According to DFT-PBEsol, stannite copper cadmium tin sulfide (uniaxial strain ∥ [100]: +3.6%) (remark: without LO-TO splitting) has a highest optical phonon frequency at Γ of 335 cm⁻¹. According to DFT-PBEsol, K2BaSnI6 [R3] (+1.6% uniaxial strain along [11-20]) (remark: without LO-TO splitting) has a highest optical phonon frequency at Γ of 108 cm⁻¹. At the DFT-r2SCAN level, MgRb2GeTe4 [I-42m] (+1.6% biaxial strain parallel to (100)) (remark: without LO-TO splitting) shows a highest optical phonon frequency at Γ of 258 cm⁻¹. According to PET-OMAD-S (machine-learned potential), B11 CuTi (remark: without LO-TO splitting) has a highest optical phonon frequency at Γ of 304 cm⁻¹. At the PBEsol+SOC level, Ca2C [Fm-3m] (remark: without LO-TO splitting) shows a highest optical phonon frequency at Γ of 258 cm⁻¹. At the DFT-PBEsol level, Co2ScBSi [I4mm] (remark: without LO-TO splitting) shows a highest optical phonon frequency at Γ of 557 cm⁻¹. At the DFT-PBEsol level, MoTiCN [P4mm] (remark: without LO-TO splitting) shows a highest optical phonon frequency at Γ of 691 cm⁻¹. At the MACE-MPA-0 (machine-learned potential) level, In6Cd3Hf2La [C2/m] (lattice fixed to that of LaHf2Zn3In6) (remark: without LO-TO splitting) shows a highest optical phonon frequency at Γ of 198 cm⁻¹.